DFT results

compound, symmetry, case, theory, remark, result
Sc4TiN5, I4/mmm, "(110) surface, 4.4 Å film", PET-OMAD-S (machine-learned potential), -, surface energy σ 1.3 J/m²
Pt, Fm-3m, "Sb substituting for Pt, 1 in 27", rev-vdW-DF2, doubtful: it includes the strain energy of another functional's geometry, energy of substitution -0.6 eV
MgGaAs, C2, "(001) surface, 22.5 Å film", DFT-PBEsol, -, E_vac − E_CBM 3.2 eV
Al4GaAg3Ba2, "P-4m2, #115", "Cu dopant on an Ag site (CuAg) (5-fold site), 16.7% Cu-doped", DFT-HSE06, "doubtful: the cells may differ in a second way, such as a distortion that only some of them made, so their differences needn't come from the stated change", density of states within about 0.4 eV of the Fermi energy 0.464 states/eV per atom
Cu4Yb3Si4, "C2/m, #12", "Al dopant on a Si site (AlSi) (6-fold site), 1 out of 12", N12, -, density of states within about 0.4 eV of the Fermi energy 0.483 states/eV per atom
Y8C3NSe4, R-3m, "Te substituting for Se (site 1 of 2), 1 in 8", r2SCAN+D3(BJ)-ATM, -, density of states within about 0.4 eV of the Fermi energy 0.172 states/eV per atom
ZrPd2Au, I4/mmm, -, DFT-HSE06, -, density of states within about 0.4 eV of the Fermi energy 0.271 states/eV per atom
La6CN2(110) surface, "P-1, #2", 6.2-Å-thick slab, DFT-r2SCAN, -, workfunction 2.6 eV
PtSeTe(010) surface, "P2_1/m, #11", 5.9-Å-thick slab, DFT-HSE06, -, workfunction 5.3 eV
BiFr3, "Fm-3m, #225", -, DFT-HSE06, doubtful: the gap is so narrow that the bands may be crossed or inverted, computed lowest direct bandgap 0.462 eV
YC2 (yttrium dicarbide), "C2/m, #12", "B dopant on a C site (BC) (next to 1 C), 1 out of 16", SOGGA, -, density of states within about 0.4 eV of the Fermi energy 0.211 states/eV per atom
V2AlC MAX phase, P63/mmc, -, r2SCAN+rVV10, -, density of states within about 0.4 eV of the Fermi energy 0.540 states/eV per atom